## ordered Ta$_{1.5}$Nb$_{0.5}$Ni (113) surface [Cmmm, no. 65], no spin
r2SCAN results
surface energy: 2.68 J/m2

## YTcSi$_2$ (010) surface [Cmcm, no. 63]
r2SCAN results
surface energy: 1.45 J/m2

## HfReN$_3$ (011) surface [Cmcm, no. 63]
r2SCAN results
surface energy: 1.23 J/m2

## Ta8AsS [Pmma], (001) surface
r2SCAN results
surface energy: 0.12 J/m2

## BaAl$_2$Te$_4$ (310) surface [P4/nbm, no. 125]
r²SCAN+rVV10 results
surface energy: 0.41 J/m2

## ordered OsTe$_{1.5}$Se$_{0.5}$ (010) surface [P2$_1$, no. 4]
r2SCAN results
surface energy: 1.06 J/m2

## TaAu$_2$ (100) surface [Immm, no. 71]
r2SCAN results
surface energy: 1.46 J/m2

## Ra$_2$AuI$_3$ (101) surface [P2$_1$/m, no. 11]
r²SCAN+rVV10 results
surface energy: 0.33 J/m2